Task: estimate the HSE06 result for La16SnSi23O72 (space group Cm).
Answer: theoretical electronic band gap Eg with SOC included 5.50 eV

Q: What does r2SCAN give for the hafnium rhenium oxide Hf15ReO32 (space group P1, triclinic)?
A: The volume per atom is 11.2 Å3/atom.

Task: estimate the r2SCAN result for marcasite-type NiSe2.
Answer: largest site-resolved magnetic moment 1.18 Bohr magnetons, magnetic polarization J 0.00 T and E(lowest non-FM order) − E(FM) -142 meV per magnetic atom

Q: What does r2SCAN give for CsLaMnSe3 (space group Cmcm)?
A: The magnetization M is 0.00 μ_B/atom.

Task: estimate the RPBE result for the (0 0 1) surface of holmium titanium germanide HoTiGe (space group P4/nmm, tetragonal).
Answer: RPBE adsorption energy of O -1.294 eV

Q: What does r2SCAN give for the Fe-Sn compound Fe13Sn3 (space group Pm-3m, cubic)?
A: The volume per atom is 13.3 Å3/atom.

Q: What does r2SCAN give for the (10-11) surface of lithium molybdenum sulfide LiMo6S8 (space group R-3, rhombohedral)?
A: The work function φ is 5.28 eV.

Q: What does r2SCAN give for the (0 0 1) surface of hafnium tantalum carbide HfTaC (space group Pnma, orthorhombic)?
A: The work function φ is 3.86 eV.

Task: estimate the r2SCAN+rVV10 result for C6N16 (space group P63/m, hexagonal).
Answer: crystal density 1.87 g cm⁻³, energy above the convex hull of competing phases 408 meV per atom and E_coh 5.22 eV/atom

Q: What does r2SCAN give for Zr4GeSi7 (space group P-1, triclinic)?
A: The crystal density is 5.18 g cm⁻³, the energy above the convex hull of competing phases is 11 meV per atom, the E_coh is 5.59 eV/atom and the N(EF) is 0.21 per eV per atom.

Task: estimate the HSE06 result for the strontium copper gold phosphide Sr17Cu18AuP18 (space group C2, monoclinic).
Answer: ΔHf -0.87 eV/atom

Task: estimate the r2SCAN result for a neutral Sc vacancy in Sc-Co-In compound Sc3CoIn2 (space group P4/mmm, tetragonal).
Answer: M_tot(with vacancy) − M_tot(pristine) -1.69 Bohr magnetons

Task: estimate the r2SCAN result for the (0 0 1) surface of hafnium silicide Hf3Si (space group P42/n, tetragonal).
Answer: surface energy γ 2.10 J m⁻²

Q: What does r2SCAN give for Ti5Al2CN2 (space group R-3m, rhombohedral)?
A: The crystal density is 4.38 g cm⁻³, the energy above the convex hull of competing phases is 21 meV per atom, the E_coh is 6.00 eV/atom and the N(EF) is 0.43 per eV per atom.

Q: What does r2SCAN+rVV10 give for the (1 1 0) surface of silver tin selenide AgSn2Se3 (space group C2/m, monoclinic)?
A: The surface energy γ is 0.47 J m⁻².

Q: What does r2SCAN give for the lithium calcium nickel arsenide LiCaNi2As2 (space group P-3m1, trigonal)?
A: The crystal density is 5.52 g cm⁻³, the energy above the convex hull of competing phases is 18 meV per atom, the E_coh is 3.88 eV/atom and the N(EF) is 0.55 per eV per atom.

Task: estimate the r2SCAN result for the Sc-Ru-Cu compound Sc4RuCu3 (space group P4/mmm, tetragonal).
Answer: volume per atom 16.8 Å3/atom

Q: What does r2SCAN give for Ag2SnTe2S (space group Cc, monoclinic)?
A: The ΔHf is -0.21 eV/atom.

Task: estimate the r2SCAN result for TcSi7O16 (space group P1, triclinic) (remark: the magnetic order is undecided).
Answer: largest site-resolved magnetic moment 0.50 Bohr magnetons, magnetic polarization J 0.03 T and E(lowest non-FM order) − E(FM) 0.0 meV per magnetic atom

Task: estimate the r2SCAN result for the (41-50) surface of Zr-Pd compound Zr3Pd4 (space group R-3, rhombohedral).
Answer: surface energy γ 1.71 J m⁻²

Q: What does HSE06 give for ZrNF (space group P21/c, monoclinic)?
A: The theoretical Eg^dir is 3.76 eV and the theoretical electronic band gap Eg with SOC included is 3.29 eV.

Task: estimate the HSE06 result for the lanthanum yttrium oxide LaY7O12 (space group C2/c, monoclinic).
Answer: theoretical band-gap energy 5.60 eV

Q: What does r2SCAN give for the (10-10) surface of AlZr4N3 (space group P63/mmc)?
A: The Ead (intact H2O, r2SCAN) is -0.83 eV.

Q: What does r2SCAN give for the sodium scandium sulfide NaSc4S5 (space group R-3m, rhombohedral)?
A: The volume per atom is 18.6 Å3/atom.